Simulation summary

1. CsBeF$_3$ in Pnma, no. 62: r2SCAN+rVV10 density 3.78 g/cm³, energy above competing phases 5 meV/atom, cohesive energy 4.88 eV/atom
2. BaZnSi in P6$_3$/mmc, no. 194: r²SCAN density 4.75 g/cm³, energy above competing phases -30 meV/atom, cohesive energy 3.19 eV/atom, states at Fermi level 0.22 per eV per atom
3. Na5NpO6 in C2/m: GGA-PBE density 4.60 g/cm³, energy above competing phases -79 meV/atom, cohesive energy 4.54 eV/atom
4. CaCo$_2$P$_2$ in I4/mmm, no. 139, NM calculation: r²SCAN density 5.31 g/cm³, cohesive energy 4.47 eV/atom, states at Fermi level 0.943 per eV per atom